* Ag₅Sc (C2/m, No. 12): r2SCAN modulus of elasticity in shear 29 GPa, Young's modulus of elasticity 79 GPa
* Fe5B2 (C2/c): r2SCAN modulus of elasticity in shear 86 GPa, Young's modulus of elasticity 226 GPa
* V6RhSi (Pm-3): r2SCAN modulus of elasticity in shear 104 GPa, Young's modulus of elasticity 270 GPa
* AgPrAs₂ (Pnma, No. 62): r2SCAN modulus of elasticity in shear 45 GPa, Young's modulus of elasticity 114 GPa
* AlNi₄Si₃ (Pm, No. 6): r2SCAN modulus of elasticity in shear 67 GPa, Young's modulus of elasticity 179 GPa
* Sn₇InZr₄ (I4̄m2, No. 119): r2SCAN modulus of elasticity in shear 58 GPa, Young's modulus of elasticity 145 GPa
* CaPb3 (Pm-3m): r2SCAN modulus of elasticity in shear 19 GPa, Young's modulus of elasticity 50 GPa
* aluminum monotelluride (AlTe) (R3m, No. 160): r2SCAN+D4 modulus of elasticity in shear 15 GPa, Young's modulus of elasticity 37 GPa
* PtMnTeO₆ (P3̄1c, No. 163): r2SCAN+U modulus of elasticity in shear 63 GPa, Young's modulus of elasticity 163 GPa
* Co₃MnGe₂ (Pmma, No. 51): r2SCAN modulus of elasticity in shear 63 GPa, Young's modulus of elasticity 167 GPa
* Sc2SnTe4 (C2/m): r2SCAN modulus of elasticity in shear 23 GPa, Young's modulus of elasticity 57 GPa
* In₂MgSe₂S₂ (R3̄m, No. 166): r2SCAN+rVV10 modulus of elasticity in shear 17 GPa, Young's modulus of elasticity 43 GPa